DFT results

According to r2SCAN+rVV10 with HSE06 band edges, Fe (110) on top of CaZrO$_3$ (001) (orthorhombic perovskite structure) has an electron barrier of 1.43 eV. According to r2SCAN+rVV10 with HSE06 band edges, cubic AuZn (100)/cubic CdS (110) (remark: this method failed a lab check: a barrier's change between two metals on one substrate) has an electron barrier of 0.33 eV and a hole barrier of 1.78 eV. At the r2SCAN+rVV10 with HSE06 band edges level, Pt(001) on AlF3(11−20) (rhombohedral trifluoride structure) shows an electron barrier of 2.60 eV. According to r2SCAN with HSE06 band edges, the Cu$_3$Se$_2$/AlGaSb$_2$ (110) contact (remark: this method failed its lab check) has an electron barrier of 0.40 eV and a hole barrier of 0.45 eV. According to r2SCAN with hybrid band edges, amorphous Ta$_{0.7}$Er$_{0.3}$O$_{2.2}$/4H-SiC (remark: a learned potential made the glass; this method failed a lab check: barrier for electrons; 4f levels left out) has an electron barrier of 0.286 eV. At the r2SCAN with HSE06 band edges level, the Be/Si (110) contact shows an electron barrier of 0.26 eV and a hole barrier of 0.86 eV. Experimentally, Be on Si has a Schottky barrier for electrons of 0.75 eV (lightly doped n-type, diode saturation current) and a Schottky barrier for holes of 0.56 eV (p-type). At the r2SCAN+rVV10 with HSE06 band edges level, Ir(111) on LaGaO3(100) (orthorhombic perovskite structure) shows an electron barrier of 2.50 eV. According to r2SCAN with HSE06 band edges, the Rh/H-terminated diamond (110) contact (remark: this method failed its lab check) has an electron barrier of 4.84 eV and a hole barrier of 0.46 eV. According to r2SCAN+rVV10 with HSE06 band edges, Cd (0001) on top of SiO$_2$ (001) (α-cristobalite structure) has an electron barrier of 3.66 eV. At the r2SCAN with HSE06 band edges level, the NbPt$_2$/InP (001) contact (remark: this method failed its lab check) shows an electron barrier of 0.49 eV and a hole barrier of 0.85 eV. According to r2SCAN+rVV10 with HSE06 band edges, P63/mmc Lu(10-10) on Pnma GeS(100) (remark: this method failed a lab check: a barrier's change between two metals on one substrate) has an electron barrier of 0.92 eV and a hole barrier of 0.77 eV. According to r2SCAN+rVV10 with HSE06 band edges, V(110) on Al2O3(11−20) (corundum structure) has an electron barrier of 2.71 eV.